Simulation summary

When the (101) surface of IrCo4 (I4/m) (8.9 Å film) is calculated with PET-OMat-S (machine-learned potential), the E$_{surf}$ is 2.47 J/m^2.